r²SCAN run on Ag₃NbS₂TeSe in Cm finished: mean electronic relative permittivity = 5.428, long-wavelength refractive index (mean over directions) = 2.330
MACE-MPA-0 (machine-learned potential) run on Au₂Ag₃ in C2/m (remark: without LO-TO splitting) finished: top optical phonon = 132 cm-1